At the HSE06 hybrid DFT level, N substituting for O in an orthorhombic Hf$_{0.5}$Zr$_{0.5}$O$_{2}$ stack between TiN(111) electrodes with 5.6 nm⁻² excess O (o-Hf$_{0.5}$Zr$_{0.5}$O$_{2}$, interface 1, distance to outer electrode plane 4.0 Å, first shell 2 Hf + 1 Zr, 6.3×10¹³/cm²) (remark: one site in one model; run without spin; only its sign was checked against measurements) shows an electron barrier shift (positive for an increase in effective work function) of 0.22 eV.
At the B3LYP-D4/C-PCM level, Si-O bond breaking by aqueous F⁻ etchant in the Si(OH)$_{3}$-OZr(OH)$_{3}$ cluster model of Zr silicate (associative pathway, 3 additional explicit waters, etchant concentration 1 mol/L) (remark: this method missed its lab check; the metal has fewer neighbors than in many solids, so may react far more easily than its film; the metal may hold too few waters; forms with a further bridge, which can be much lower, were left out) shows a ΔG at 25 °C from the lower to the upper of the two points defining the ωB97M-V barrier of 87.9 kJ mol⁻¹.
According to r2SCAN meta-GGA, an In atom (bonded to 5 O; 3.76 Å from the defect) at an O vacancy holding one H (charge -1; as H on metal; the missing O was bonded to 1 Ga and 2 Zn; nearest metals Zn at 1.6 Å, Ga at 1.7 Å, Zn at 2.1 Å, Zn at 2.8 Å and Zn at 3.7 Å) in InGaZnO$_{4}$ in a low-density amorphous state at 5.24 g/cm³ (remark: such values missed their lab check, which had only other elements; a learned potential made the glass; it may ionize in a larger cell; metals trap two of the electrons, and in HSE06 such forms are almost never as stable as charge +1) has a ¹¹⁵In NQCC (C_Q) of -199 MHz and a quadrupole asymmetry parameter η of 0.41.
At the rev-vdW-DF2//r2SCAN+rVV10 level, the reaction SiH2(NEt2)2 → SiH(NEt2)2* + H* (SiH2(NEt2)2 = bis(diethylamino)silane) at a full inhibitor layer of aniline (bound by aniline → C6H6N* + ½ H2; 1.9 per nm²), less one molecule per cell, on pristine Ru(0001) (A = 1.57 nm² per cell) (remark: not checked against measurements; from a constrained structure, not a true saddle) shows an E$_{TS}$ relative to the separated reactants of -3.27 eV.
At the scalar-relativistic ωB97M-V level, the isolated neutral B–Cu diatomic system (lowest potential curve found, separated-atom asymptote set to zero) (remark: not checked against measurements) shows a V(r = 0.35 Å) of 817.5 eV, a V(r = 0.4 Å) of 587.5 eV, a V(r = 0.45 Å) of 429.9 eV, a V(r = 0.5 Å) of 315.7 eV, a V(r = 0.6 Å) of 170.1 eV and a V(r = 0.7 Å) of 93.14 eV.
At the r2SCAN on r2SCAN+rVV10 geometries level, a surface Mo atom (bonded to H and 10 Mo; level with the adsorbate-free surface's top heavy atom; one of 2 alike) beside the adsorbed product of the step NMe2* → MeN=CH2* + H* (earlier: NMe2 is adsorbed alone) on bare Mo(110) surface (surface coverage 0.89 nm⁻²) (remark: the product may have lower forms) shows a ground-state Bader charge of Mo of 0.12 e, a final-state Bader charge of Mo, including the core-hole charge of -0.33 e and a full span of initial-state Mo 3d5/2 XPS shifts within the set of like atoms (highest − lowest) of 0.06 eV.
According to r2SCAN with HSE06 band edges, an indium-on-carbon substitution in 3C-silicon carbide (at the chemical-potential limit giving the lowest formation energy, Δμ(In) = 0 eV, Δμ(C) = -0.59 eV (elemental references)) (remark: not converged with the cell's size; an unsure finite-size correction; not checked against measurements) has an energy of formation for net charge +4 with the electron chemical potential at the VBM of 5.39 eV and an energy of formation for net charge +3 with the electron chemical potential at the VBM of 5.62 eV.
According to ωB97M-V//ωB97X-D3(BJ), the ZrCl + H⁺ dissociation channel of isolated ZrHCl⁺ (remark: not checked against measurements; a ground state's spin is unsure) has a dissociation energy D_0 of 9.57 eV.
At the r2SCAN+rVV10 level, W(NtBu)2(NMe2)2 adsorbed on Si0.5Ge0.5(100)-(2×1), with one H on each dimer atom (molecularly adsorbed at 0.41 per nm²) (remark: one random arrangement of the alloy) shows a surface deformation energy of 0.01 eV, an adsorbate distortion energy of 0.02 eV, an interaction energy (E$_{int}$) of the distorted fragments, adsorbate and surface of -0.74 eV and an E$_{c}$^nl contribution to E$_{ads}$ of -0.59 eV.
According to GGA-PBEsol, the band of the twist of SiH2 bonded to two Si (one mode per cell) at the reacting site before the step Cl* + H* → HCl(g) (with both atoms from the first of two neighbouring top atoms that aren't dimerised (SiH-Cl and SiH-H); each site atom also has an outer H) on Si(001)-2×1 with all other surface sites capped by H (in-plane cell area of 2.4 nm²) (remark: not checked against measurements; rough, from few k-points) has an I$_{IR}$ per cell (in-plane, x + y) of 5.7 km/mol.
According to PBEsol on r2SCAN geometries, one impact of a neutral 35 eV Ar atom on fluorinated m-HfO$_{2}$($\bar{1}$11) (18.3 F/nm²) (incident along the normal, on a line that passes 1.14 Å from F 1.0 Å above the top and 1.30 Å from Hf 0.5 Å below the top, slab at 0 K, at the moment of the greatest force on the projectile) (remark: not checked against measurements; one trajectory, not a mean) has a potential energy U, with U = 0 for the slab at rest and the projectile infinitely far away of 6.86 eV.
According to ωB97M-V//ωB97X-D3(BJ), the gas-phase ion-pair formation e⁻ + Si(vinyl)F3 → SiF3⁻ + C2H3⁺ + e⁻ (remark: not checked against measurements) has a thermodynamic energy threshold E$_{thr}$ at 0 K of 10.60 eV.